DFT results

Compound & System & Functional & Remark & Isotropic ⁶⁹Ga hyperfine coupling a [MHz] & Axial ⁶⁹Ga hyperfine coupling b (A∥ = a + 2b) [MHz] \\
\hline
gallium(III) nitride & Ti$_{i}$ center, charge +2, spin 1, about C3v symmetry, nucleus: Ga with 4 N at 1.90 to 2.03 Å and 1 Ti at 2.65 Å, 2.65 Å from the atom with the most spin, mean of 3 alike & DD-PBE0 on HSE06 geometries & the isotropic part lacks core polarization & -18.5 & -1.02 \\